First-principles data

Q: What does r2SCAN molecular dynamics give for the B PKA in boron nitride in No. 216 (bonded to 4 N, 184-atom cell at 0 K) (remark: not checked against measurements)?
A: The mean threshold displacement energy for any lasting damage, over 6 random directions is 78.5 eV and the average threshold displacement energy for a Frenkel pair (not necessarily of the PKA), 6 randomly chosen directions is 78.5 eV.